PBE0-D3(BJ)//ωB97X-D3(BJ) gives the gas-phase ion-pair formation e⁻ + CH2FCF2 → CF2⁻ + CH2F⁺ + e⁻ (parent molecule: 1,1,2-trifluoroethyl radical) (remark: not checked against measurements) a thermodynamic threshold energy at 0 K of 11.46 eV.
LAK on r2SCAN geometries gives an O atom (bonded to 2 In and 1 Ga; 3.93 Å from the defect) at interstitial H (charge +1; as a hydroxyl; nearest metals In at 2.6 Å, In at 2.7 Å, In at 2.7 Å, Zn at 2.7 Å and Zn at 3.6 Å) in low-density amorphous structure of InGaZnO4 at 5.24 grams per cubic centimetre (remark: such values missed their lab check; a learned potential made the glass) a ¹⁷O QCC (C_Q) of 3.92 MHz.
RPBE//rev-vdW-DF2 gives IrO(acac)* → Ir(acac)* + O* on the Ir(211) surface (acac: acetylacetonate) (remark: this method puts whole depositions too far uphill) a reaction energy with each species adsorbed separately of -0.60 eV.
CCSD(T)//ωB97X-D3(BJ) predicts that the gas-phase dissociative ionization e⁻ + Sn(SH)3 → Sn(SH)2⁺ + SH + 2 e⁻ (remark: not checked against measurements) has a thermodynamic threshold energy at 0 K of 10.06 eV.